r2SCAN+rVV10 predicts that triclinic C₁₉H₁₇NO₃ [P-1] has a nearest-neighbour H–N distance of 1.02 Å, a nearest-neighbour C–H distance of 1.08 Å, a nearest-neighbour C–O distance of 1.22 Å and a nearest-neighbour C–C distance of 1.36 Å.
r2SCAN shifted to the HSE06 gap + SOC predicts that rhombohedral Rb₂CeU₃O₁₂ (rubidium cerium uranium oxide) [R-3m] has a direct absorption onset at α = 1 μm⁻¹ of 3.44 eV, a theoretical blueshift of the absorption onset from the bandgap of 0.22 eV, a direct absorption onset at α = 10 μm⁻¹ of 3.96 eV, a direct optical absorption coefficient α at λ = 589 nm of 0.00 per μm and a photovoltaic efficiency limit of a 0.5 μm film from direct optical transitions of 1.6 %.